{"formula": "ScHg3C", "sg": "No. 221", "xc": "LDA", "lowest optical phonon frequency at Γ (imaginary shown as negative) [cm-1]": -54.71}
{"formula": "LaHg2", "sg": "P6/mmm", "xc": "PET-OMat-S (machine-learned potential)", "lowest optical phonon frequency at Γ (imaginary shown as negative) [cm-1]": 33.78}